| formula | symmetry | system | functional | result |
|---|---|---|---|---|
| Ba2ScVO6 | Fm-3m | - | mBJ | calculated direct band gap 2.224 eV |
| ZrS2 | R-3m | -2% biaxial strain in the (0001) plane | rev-vdW-DF2 | calculated direct band gap 1.555 eV |
| CaCo3ZnAl | P2/m | - | DFT (r2SCAN) | mean atomic volume 15.2 Å^3/atom |
| CsRbKP | F-43m | - | DFT-PBEsol | mean atomic volume 34.2 Å^3/atom |
| gallium tantalate | C2/m | - | DFT-PBEsol | lowest zone-center optical phonon frequency (negative if imaginary) 84.64 1/cm; mean electronic dielectric constant ε_∞ 4.275; directionally averaged long-wavelength refractive index 2.068 |
| LaZn4In | Cmmm | - | DFT-PBEsol | lowest zone-center optical phonon frequency (negative if imaginary) 56.86 1/cm; e-ph coupling constant 0.311; mean free path of electrons at 300 K 11.48 nm |
| Y2ZrScP2 | Immm | +1.6% (001) biaxial strain | DFT-PBEsol | lowest zone-center optical phonon frequency (negative if imaginary) 118.9 1/cm |
| Ca2AuAs | Fm-3m | - | hybrid DFT (HSE06) | calculated E_g 0.33 eV |